{"formula": "hexagonal NiCo₂Sb₃", "sg": "P6₃/mcm, #193", "case": "(112̄0) slab", "xc": "r²SCAN", "remark": "on (11−20), S next to Co, H to Co and Sb", "r2SCAN dissociative adsorption energy of H₂S (adjacent fragments) [eV]": -0.99}